Computed values

* amorphous SiO2 with 4.1 OH per nm², band of the Si-O stretch of O bonded to Hf and Si (one mode per cell) at the reacting site before the step O-H* + O-HfCl3* → (O)2HfCl2* + HCl (earlier: HfCl4 binds at O-H and loses Cl as HCl), 1.5 nm² cell: r²SCAN+rVV10 (remark: such values missed their lab check in r2SCAN+rVV10; one small patch, and a learned potential made the glass) harmonic vibrational frequency 1080 cm^-1, ν̃_harm with H replaced by ²H 1082 cm^-1